amorphous ternary oxide containing indium and gallium in a mole ratio of 1 to 1, In atom (bonded to 6 O; to 7 O without the defect; 2.21 Å from the defect) at an O vacancy (charge 0; the missing O was bonded to 2 In and 2 Ga; nearest metals Ga at 1.3 Å, In at 1.9 Å, In at 2.2 Å, Ga at 2.6 Å and Ga at 3.6 Å); LAK on r²SCAN geometries (remark: such values missed their lab check, which had only other elements; a learned potential made the glass); indium-115 quadrupolar coupling C_Q: -66 MHz
amorphous ternary oxide containing indium and zinc in a mole ratio of 5 to 1, In atom (bonded to 5 O; to 6 O without the defect; 2.80 Å from the defect) at an O vacancy holding one H (charge -1; as H on metal; the missing O was bonded to 4 In; nearest metals In at 1.9 Å, In at 2.0 Å, In at 2.3 Å, In at 2.9 Å and Zn at 3.7 Å); LAK on r²SCAN geometries (remark: such values missed their lab check, which had only other elements; a learned potential made the glass; it may ionize in a larger cell; metals trap two of the electrons, and in HSE06 such forms are almost never as stable as charge +1); indium-115 quadrupolar coupling C_Q: 221 MHz
amorphous ternary oxide containing indium and gallium in a mole ratio of 1 to 2, In atom (bonded to 6 O; 2.71 Å from the defect) at interstitial H (charge +1; as a hydroxyl; nearest metals Ga at 2.4 Å, In at 2.6 Å, In at 2.7 Å, In at 2.9 Å and Ga at 3.1 Å); LAK on r²SCAN geometries (remark: such values missed their lab check, which had only other elements; a learned potential made the glass); indium-115 quadrupolar coupling C_Q: 207 MHz
amorphous mixed oxide of indium, gallium and zinc in the atomic proportions 5:1:3, In atom (with a share of the trapped electrons; neighbours O at 2.16, 2.33, 2.41 and 2.51 Å; nearest metal In at 2.86 Å; 2.0 Å from the defect) at an O vacancy holding one H (charge -1; as H on metal; the missing O was bonded to 3 In and 1 Zn; nearest metals In at 2.0 Å, In at 2.0 Å, Zn at 2.3 Å, In at 2.5 Å and In at 3.7 Å); LAK on r²SCAN geometries (remark: such values missed their lab check, which had only other elements; a learned potential made the glass; it may ionize in a larger cell; metals trap two of the electrons, and in HSE06 such forms are almost never as stable as charge +1); indium-115 quadrupolar coupling C_Q: -329 MHz; EFG asymmetry parameter η: 0.53
amorphous In-Zn oxide (In:Zn = 2:1), In atom (bonded to 5 O at 2.07 to 2.50 Å), defect-free, quenched sample 7; r²SCAN (remark: such values missed their lab check, which had only other elements; a learned potential made the glass); indium-115 quadrupolar coupling C_Q: 196 MHz; EFG asymmetry parameter η: 0.14
amorphous ternary oxide containing indium and gallium in a mole ratio of 2 to 1, In atom (bonded to 6 O at 2.16 to 2.39 Å), defect-free, quenched sample 8; r²SCAN (remark: such values missed their lab check, which had only other elements; a learned potential made the glass); indium-115 quadrupolar coupling C_Q: 187 MHz; EFG asymmetry parameter η: 0.13
amorphous mixed oxide of indium, gallium and zinc in the atomic proportions 3:1:1, In atom (bonded to 6 O; 2.63 Å from the defect) at an O vacancy holding two H (charge +2; as one H on metal and a hydroxyl; the missing O was bonded to 1 In and 2 Ga; nearest metals Ga at 1.9 Å, Ga at 2.2 Å, In at 2.8 Å, In at 3.4 Å and In at 3.5 Å); LAK on r²SCAN geometries (remark: such values missed their lab check, which had only other elements; a learned potential made the glass); indium-115 quadrupolar coupling C_Q: -233 MHz
amorphous mixed oxide of indium, gallium and zinc in the atomic proportions 3:2:1, In atom (bonded to 5 O; 3.50 Å from the defect) at an O vacancy (charge 0; the missing O was bonded to 3 In; nearest metals In at 1.9 Å, In at 1.9 Å, In at 2.5 Å, In at 3.0 Å and Ga at 3.4 Å); LAK on r²SCAN geometries (remark: such values missed their lab check, which had only other elements; a learned potential made the glass); indium-115 quadrupolar coupling C_Q: 113 MHz
glassy In2O3, In atom (bonded to 5 O at 2.03 to 2.42 Å), defect-free, quenched sample 6; HSE06 on r²SCAN geometries (remark: such values missed their lab check, which had only other elements; a learned potential made the glass); indium-115 quadrupolar coupling C_Q: 142 MHz
amorphous mixed oxide of indium, gallium and zinc in the atomic proportions 10:1:1, In atom (bonded to 6 O; to 7 O without the defect; 2.38 Å from the defect) at an O vacancy (charge +2; the missing O was bonded to 2 In and 1 Ga; nearest metals Ga at 1.3 Å, In at 2.4 Å, In at 2.5 Å, Zn at 2.9 Å and In at 3.3 Å); r²SCAN (remark: such values missed their lab check, which had only other elements; a learned potential made the glass; includes a lasting rearrangement of the glass); indium-115 quadrupolar coupling C_Q: 173 MHz; EFG asymmetry parameter η: 0.10
amorphous ternary oxide containing indium and zinc in a mole ratio of 1 to 5, In atom (bonded to 5 O; 2.76 Å from the defect) at an O vacancy holding two H (charge +2; as one H on metal and a hydroxyl; the missing O was bonded to 4 Zn; nearest metals Zn at 1.9 Å, Zn at 2.0 Å, Zn at 2.2 Å, Zn at 2.4 Å and Zn at 2.7 Å); LAK on r²SCAN geometries (remark: such values missed their lab check, which had only other elements; a learned potential made the glass); indium-115 quadrupolar coupling C_Q: 189 MHz
amorphous ternary oxide containing indium and zinc in a mole ratio of 1 to 3, In atom (bonded to 5 O; to 6 O without the defect; 2.76 Å from the defect) at an O vacancy holding one H (charge -1; as H on metal; the missing O was bonded to 3 In and 1 Zn; nearest metals Zn at 1.8 Å, In at 1.9 Å, Zn at 2.0 Å, In at 2.8 Å and In at 3.7 Å); r²SCAN (remark: such values missed their lab check, which had only other elements; a learned potential made the glass; it may ionize in a larger cell; metals trap two of the electrons, and in HSE06 such forms are almost never as stable as charge +1; includes a lasting rearrangement of the glass); indium-115 quadrupolar coupling C_Q: -251 MHz; EFG asymmetry parameter η: 0.53
amorphous mixed oxide of indium, gallium and zinc in the atomic proportions 4:1:1, In atom (bonded to 6 O; 3.59 Å from the defect) at interstitial H (charge -1; as H on metal; nearest metals In at 1.8 Å, In at 2.1 Å, Zn at 3.0 Å, In at 3.1 Å and In at 3.4 Å); HSE06 on r²SCAN geometries (remark: such values missed their lab check, which had only other elements; a learned potential made the glass; usually not the lowest form at this charge); indium-115 quadrupolar coupling C_Q: -212 MHz
amorphous In-Ga-Zn oxide (In:Ga:Zn = 5:1:6), In atom (bonded to 6 O at 2.08 to 2.37 Å), defect-free, quenched sample 7; r²SCAN (remark: such values missed their lab check, which had only other elements; a learned potential made the glass); indium-115 quadrupolar coupling C_Q: 252 MHz; EFG asymmetry parameter η: 0.72
amorphous mixed oxide of indium, gallium and zinc in the atomic proportions 1:2:1, In atom (bonded to 6 O at 2.07 to 2.44 Å), defect-free, quenched sample 8; HSE06 on r²SCAN geometries (remark: such values missed their lab check, which had only other elements; a learned potential made the glass; the sign means little, as η is near 1); indium-115 quadrupolar coupling C_Q: -131 MHz
glassy InGaZnO4, In atom (bonded to 4 O and 1 H; to 5 O without the defect; 1.77 Å from the defect) at an O vacancy with one H 2.7 Å away (charge -1; as H on metal; the missing O was bonded to 1 In and 2 Zn; the metals nearest to the vacant site are Zn at 1.2 Å, Zn at 1.8 Å, In at 2.3 Å, Ga at 2.9 Å and Ga at 2.9 Å); LAK on r²SCAN geometries (remark: such values missed their lab check, which had only other elements; a learned potential made the glass; metals trap two of the electrons, and in HSE06 such forms are almost never as stable as charge +1); indium-115 quadrupolar coupling C_Q: -358 MHz
amorphous mixed oxide of indium, gallium and zinc in the atomic proportions 4:2:3, In atom (bonded to 5 O; 2.71 Å from the defect) at interstitial H (charge +1; as a hydroxyl; nearest metals In at 2.6 Å, In at 2.7 Å, In at 2.8 Å, In at 2.9 Å and Ga at 3.1 Å); r²SCAN (remark: such values missed their lab check, which had only other elements; a learned potential made the glass); indium-115 quadrupolar coupling C_Q: 213 MHz; EFG asymmetry parameter η: 0.59
amorphous ternary oxide containing indium and zinc in a mole ratio of 1 to 2, In atom (bonded to 5 O; 3.26 Å from the defect) at an O vacancy (charge 0; the missing O was bonded to 1 In and 3 Zn; nearest metals Zn at 1.6 Å, In at 1.6 Å, Zn at 2.2 Å, Zn at 2.8 Å and In at 3.3 Å); r²SCAN (remark: such values missed their lab check, which had only other elements; a learned potential made the glass; it may ionize in a larger cell; the sign means little, as η is near 1); indium-115 quadrupolar coupling C_Q: -263 MHz; EFG asymmetry parameter η: 0.90
amorphous In-Ga-Zn oxide (In:Ga:Zn = 1:4:1), In atom (with a share of the trapped electrons; neighbours O at 2.14, 2.17, 2.20, 2.27 and 2.49 Å; nearest metal Ga at 2.68 Å; 2.75 Å from the defect) at interstitial H (charge -1; as a hydroxyl; nearest metals Ga at 2.5 Å, In at 2.7 Å, In at 2.8 Å, In at 3.2 Å and Ga at 3.2 Å); r²SCAN (remark: such values missed their lab check, which had only other elements; a learned potential made the glass; metals trap two of the electrons, and in HSE06 such forms are almost never as stable as charge +1); indium-115 quadrupolar coupling C_Q: 134 MHz; EFG asymmetry parameter η: 0.66
amorphous mixed oxide of indium, gallium and zinc in the atomic proportions 2:3:1, In atom (bonded to 4 O; to 5 O without the defect; 2.71 Å from the defect) at an O vacancy (charge +2; the missing O was bonded to 2 In and 2 Ga; nearest metals Ga at 2.1 Å, In at 2.3 Å, Ga at 2.4 Å, In at 2.7 Å and Ga at 3.3 Å); HSE06 on r²SCAN geometries (remark: such values missed their lab check, which had only other elements; a learned potential made the glass); indium-115 quadrupolar coupling C_Q: 242 MHz
amorphous mixed oxide of indium, gallium and zinc in the atomic proportions 1:1:4, In atom (bonded to 6 O; 2.13 Å from the defect) at an O vacancy with one H 4.2 Å away (charge -1; as H on metal; the missing O was bonded to 4 Zn; the metals nearest to the vacant site are Zn at 1.5 Å, Zn at 1.7 Å, In at 2.1 Å, Zn at 2.7 Å and Zn at 3.3 Å); HSE06 on r²SCAN geometries (remark: such values missed their lab check, which had only other elements; a learned potential made the glass; it may ionize in a larger cell; metals trap two of the electrons, and in HSE06 such forms are almost never as stable as charge +1); indium-115 quadrupolar coupling C_Q: 300 MHz
amorphous ternary oxide containing indium and gallium in a mole ratio of 3 to 1, In atom (bonded to 5 O; to 6 O without the defect; 2.82 Å from the defect) at interstitial H (charge -1; as a hydroxyl; nearest metals In at 2.4 Å, In at 2.6 Å, In at 2.8 Å, In at 2.8 Å and In at 3.5 Å); r²SCAN (remark: such values missed their lab check, which had only other elements; a learned potential made the glass; it may ionize in a larger cell; metals trap two of the electrons, and in HSE06 such forms are almost never as stable as charge +1; includes a lasting rearrangement of the glass); indium-115 quadrupolar coupling C_Q: 169 MHz; EFG asymmetry parameter η: 0.55
amorphous mixed oxide of indium, gallium and zinc in the atomic proportions 2:1:1, In atom (bonded to 6 O; 3.70 Å from the defect) at interstitial H (charge -1; as H on metal; nearest metals In at 1.8 Å, In at 2.7 Å, Zn at 2.8 Å, Zn at 2.9 Å and Zn at 3.5 Å); HSE06 on r²SCAN geometries (remark: such values missed their lab check, which had only other elements; a learned potential made the glass; usually not the lowest form at this charge); indium-115 quadrupolar coupling C_Q: -50 MHz
amorphous mixed oxide of indium, gallium and zinc in the atomic proportions 3:1:2, In atom (bonded to 6 O; to 5 O without the defect; 2.70 Å from the defect) at interstitial H (charge -1; as a hydroxyl; nearest metals Ga at 2.6 Å, In at 2.7 Å, In at 2.7 Å, Zn at 2.8 Å and Zn at 2.8 Å); HSE06 on r²SCAN geometries (remark: such values missed their lab check, which had only other elements; a learned potential made the glass; metals trap two of the electrons, and in HSE06 such forms are almost never as stable as charge +1; includes a lasting rearrangement of the glass); indium-115 quadrupolar coupling C_Q: -167 MHz